compound; symmetry; system; theory; remark; result
P4O7Se; No. 2; -; G0W0 from r2SCAN (with r2SCAN's spin-orbit coupling added); -; "calculated Eg^dir (G0W0+SOC) 6.34 eV; calculated difference between the direct and fundamental band gaps (G0W0+SOC) 0.11 eV"
Ba2NiUO6; No. 225; -; r²SCAN; the magnetic order is undecided; magnetic moment 0.00 Bohr magnetons per atom
Li2PbO3; No. 15; -; AFQMC on cohesion (with the RPA's size correction); -; "AFQMC cohesive energy 4.15 eV per atom; fraction of the cohesive energy due to electron correlation 48 %"
AgMgGaSe3; No. 9; -; HSE06; -; calculated energy gap 1.83 eV
Ba2AgInP2F2; No. 115; -; HSE06; -; magnetic moment 0.00 Bohr magnetons per atom
zinc-blende CdS; F-43m; -; HSEsol; -; magnetic moment 0.00 Bohr magnetons per atom
NaTl2InF6; No. 225; (100)-oriented surface; r²SCAN; -; surface formation energy 0.34 J m-2
LaNi2Al3; No. 63; -; r²SCAN; -; ΔHf -0.65 eV per atom
Sr4LaO(BO3)3; No. 8; -; r²SCAN; -; "density 4.31 g/cm³; decomposition energy ΔEd (compound minus competing phases) 9 meV atom⁻¹; cohesive energy of the solid 6.39 eV per atom"
Ba4GaSbO8; No. 65; -; HSE06; -; calculated energy gap 4.31 eV
BaCaGe; No. 62; -; r²SCAN; -; "density 4.16 g/cm³; decomposition energy ΔEd (compound minus competing phases) -36 meV atom⁻¹; cohesive energy of the solid 3.39 eV per atom"
Cs3Co2F9; No. 15; -; r2SCAN+U; -; "density 4.52 g/cm³; decomposition energy ΔEd (compound minus competing phases) 10 meV atom⁻¹"